When CaMgAu2 (space group C2/m) is calculated with r2SCAN+D3(BJ), the volume is 21.2 Å³ per atom. When Bi$_2$Al$_3$SbO$_6$ (space group C2/m) is calculated with TM, the volume is 13.3 Å³ per atom. We ran r2SCAN+SOC on SnZr$_4$C$_2$As (space group P$\bar{6}$m2) and found that its volume is 17.3 Å³ per atom. We ran MS1 on MgRh2O6 (space group P-31m) and found that its volume is 10.7 Å³ per atom.